Calculated properties

r2SCAN ΔSCF on r2SCAN+rVV10 geometries gives a Cl atom (in ClMoO2; bonded to Mo) of the adsorbed product of the step MoO2Cl2 → MoO2Cl* + Cl* on bare, unpassivated (110) InAs (coverage 0.64 per nm²) (remark: not checked against measurements; the product may have lower forms) an initial-state contribution to the chlorine 2p3/2 chemical shift from chlorine bonded to molybdenum in MoO2Cl2 vapour of -0.24 eV.
r2SCAN ΔSCF on r2SCAN+rVV10 geometries gives a Cl atom (in Cl3Si; bonded to Si, and to La of the surface; one of 3 alike) of reacted SiCl4 (split into Cl3Si (on La and O) and Cl (on La)) on bare hexagonal La2O3(0001) (coverage 0.83 per nm²) (remark: not checked against measurements; other products may be lower) an initial-state contribution to the chlorine 2p3/2 chemical shift from chlorine bonded to silicon in SiCl4 vapour of -0.33 eV.
r2SCAN ΔSCF on r2SCAN+rVV10 geometries predicts that a Cl atom (in ClOS; bonded to S) of reacted SOCl2 (split into ClOS (on Si) and Cl (on Si)) on Si(111), with one H on each top Si atom (coverage 0.87 per nm²) (remark: not checked against measurements; other products may be lower) has an initial-state contribution to the chlorine 2p3/2 chemical shift from chlorine bonded to sulfur in SOCl2 vapour of -0.38 eV.
r2SCAN ΔSCF on r2SCAN+rVV10 geometries predicts that a Cl atom (bonded to W; Cl-W 2.27 Å) of intact adsorbed WOCl4 on clean α-Al2O3(0001) surface (coverage 0.73 per nm²) (remark: not checked against measurements; partly dissociated, with a bond stretched by over 18%; at best metastable, as a reacted form is lower; a bond of the surface opens) has an initial-state contribution to the chlorine 2p3/2 chemical shift from chlorine bonded to tungsten in WOCl4 vapour of -0.15 eV.
r2SCAN ΔSCF on r2SCAN+rVV10 geometries predicts that a Cl atom (bonded to Mo; one of 3 alike) of intact adsorbed MoCl5 on TMS-functionalized α-cristobalite SiO2(101) with 2.4 O-TMS and 2.4 OH per nm² (coverage 0.61 per nm²) (remark: not checked against measurements; one of several forms of this termination) has an initial-state contribution to the chlorine 2p3/2 chemical shift from chlorine bonded to hydrogen in HCl vapour of -0.04 eV.